[PBEsol on r2SCAN+rVV10 geometries] a vacancy of O at the 180° domain wall on (010) in polar orthorhombic (Pca21) HfO2, with the tetragonal pattern reversed and the polar layers in register, which is locally Pbca, charge +2, defect at (0.25, 0.25, 0.25) of the non-polar parent's cell, 4-fold O site, one defect per 53 Å² of wall, wall moving with oxygen crossing the cation plane (remark: not checked against measurements; uncorrected for its images' field, which can attract the wall): barrier for the wall to step through the defect (easier direction) = 1.212 eV, barrier for the wall to step through the defect (harder direction) = 1.257 eV, highest overall climb for the wall to pass the defect (easier direction) = 1.318 eV, highest overall climb for the wall to pass the defect (harder direction) = 1.318 eV